{"formula": "TaN", "sg": "P-6m2, hexagonal", "case": "free-standing wire, 1.23 nm across and running along [10-10],, Ta28N28 per period, 56 atoms in total", "xc": "RPBE on rescaled r2SCAN geometries", "g(EF), electronic density of states per atom at the Fermi level [states/(eV atom)]": 0.294}
{"formula": "MoP", "sg": "P-6m2, hexagonal", "case": "unsupported (0001) film with a thickness of 1.75 nm, made, 11 atomic layers, Mo-terminated on both sides, ordered H adlayer of 5.5 atoms/nm² on the top surface", "xc": "r²SCAN", "N(EF) per atom of the conductor [states/(eV atom)]": 0.499}